Computed values

Calculations on an F atom (bonded to Mo, and to 2 Mo of the surface; one of 2 alike) of intact adsorbed MoF6 on Mo(110)-(2×1) with 0.5 ML of O in threefold hollow sites (coverage 0.89 per nm²) with RPBE ΔSCF on r2SCAN+rVV10 geometries (remark: not checked against measurements; partly dissociated, with a bond stretched by over 18%; at best metastable, as a reacted form is lower; a bond of the surface opens) yield a core-level F 1s binding-energy shift (relative to F bonded to Mo in gaseous MoF6, after adding the adsorbate-free surface's work function) of -3.40 eV.